Simulation summary

ordered Ga0.25Al0.75P0.5As0.5 in Pm, Pb_Ga, 1 in every 4 substituted by r²SCAN+rVV10 (remark: doubtful: it includes the strain energy of another functional's geometry) -> substitutional energy 1.9 eV
Ta2TiVSe8 in C2/m by vdW-DF-C09 (remark: doubtful: it includes the strain energy of another functional's geometry) -> formation energy -0.7 eV per atom
ordered Sn0.5Si0.25Ge0.25O2 in Immm by LDA (remark: doubtful: it includes the strain energy of another functional's geometry) -> formation energy -2.1 eV per atom
ordered Mg0.375Cd0.125Zn0.5S in Pm, Al_Zn (site 3 of 4), Al doping level: 12.5% by r²SCAN -> calculated maximum gap around the Fermi energy 2.670 eV, calculated gap between the highest occupied and lowest unoccupied levels 0.000 eV